Simulation summary

Calculations on VGaF₆ (space group R3̄) with SCAN+rVV10 yield a maximum atom-resolved spin moment of 1.853 Bohr magnetons. Calculations on Pd₂SiGeS₆ (space group Cm) with r²SCAN+rVV10 yield an average volume per atom of 21.1 Å^3/atom. With OFR2, we obtain for ScLiO₂ (space group R3̄m) an average volume per atom of 12.4 Å^3/atom. With DFT (LDA), we obtain for Pb₂Sn₂MgTe₅ (space group R3m) (remark: doubtful: it includes the strain energy of another functional's geometry) a ΔE_f of -0.39 eV/atom. With vdW-DF3-opt2, we obtain for PdSb₂ (space group Pnnm) (+2.4% [010] uniaxial strain, lateral dimensions fixed) an electronic density of states near the Fermi level (within about 0.2 eV) of 0.419 states/eV per atom, an E(ε) − E(0) of 6.833 meV per atom and a uniaxial stress σ (positive in tension) of 3.661 GPa. With DFT-PBEsol, we obtain for Cu₂In₄SbPTe₄ (space group C222) an average volume per atom of 29.6 Å^3/atom. When unstrained GeSe2 (P21/c) is measured, the band gap is 2.5 eV (crystalline). With rVV10, we obtain for GeSe₂ (space group I4̄2d) (under biaxial strain of -3% in the (110) plane) (remark: doubtful: it relaxed to a cell whose proportions differ from the given one's by over 8%) a calculated smallest valence-to-conduction band gap at the same k-point of 1.200 eV. With DFT-PBEsol, we obtain for LaSbO₄ (space group C2/c) (remark: doubtful) a hole conductivity effective mass (directional harmonic mean) of 2.958 mₑ. Calculations on B2PAs (space group I-42d) (-4.5% uniaxial strain along [110], other dimensions held) with DFT-HSE06 yield a calculated electronic band gap of 1.44 eV. With DFT-r2SCAN, we obtain for Ga₂Al₂AsBi₃ (space group P3m1) a ΔE_f of -0.05 eV/atom. With DFT-r2SCAN, we obtain for ZnB₂O₄ (space group Cccm) a ΔE_f of -2.09 eV/atom. Calculations on LaCO (space group C2/m) with DFT-r2SCAN yield an average volume per atom of 17.3 Å^3/atom. With DFT (LDA), we obtain for InBr₂Cl (space group C2) (remark: doubtful: it includes the strain energy of another functional's geometry) a ΔE_f of -1.18 eV/atom. With PET-MAD-S 1.6 (machine-learned potential), we obtain for LaZnAs (space group P6₃/mmc) a G_Hill of 25.46 GPa, an aggregate Young's modulus Y (VRH) of 67.96 GPa, a single-crystal elastic constant C11 of 104.2 GPa, a single-crystal elastic constant C12 of 71.82 GPa, a single-crystal elastic constant C13 of 46.90 GPa and a single-crystal elastic constant C33 of 87.64 GPa. Calculations on BeZn₅Te₆ (space group P3m1) with DFT-r2SCAN yield a lowest zone-center optical phonon frequency (negative if imaginary) of 28.41 cm⁻¹, a direction-averaged optical dielectric constant of 7.585 and a static refractive index n(0) averaged over directions of 2.754. With DFT-HSE06, we obtain for RbNa₂Sc₃Te₆ (space group Cm) a ΔE_f of -1.38 eV/atom. Calculations on PbMn₂O₆ (space group P3̄1m) with DFT-HSE06 (remark: not the ground state) yield a ΔE_f of -1.36 eV/atom. In experiments on unstrained Zr3N4 (cubic (c-Zr3N4), I-43d), the band gap is 1.6 eV. Calculations on c-Zr3N4 (space group I-43d) (-1% biaxial strain in the (001) plane) with DFT (LDA) yield a calculated smallest valence-to-conduction band gap at the same k-point of 0.555 eV. Calculations on Rb₂InGaS₄ (space group P2/m) with SevenNet-l3i5 (machine-learned potential) yield a compression modulus of 47 GPa. With DFT-r2SCAN, we obtain for Nb2AuC (space group R-3m) a lowest zone-center optical phonon frequency (negative if imaginary) of 74.74 cm⁻¹. Calculations on Sr₂CdO₃ (space group I4/mmm) with DFT (LDA) yield a calculated smallest valence-to-conduction band gap at the same k-point of 1.825 eV. Calculations on Au₂ZnGeTe₄ (space group I4̄) with DFT-HSE06 yield an average volume per atom of 29.9 Å^3/atom. With MACE-MPA-0 (machine-learned potential), we obtain for CdZn2In2O6 (space group R3m) (at 10 GPa) an average volume per atom of 13.1 Å^3/atom. Calculations on CaSn₂Br₆ (space group R3̄m) with DFT (LDA) yield a ΔE_f of -1.59 eV/atom.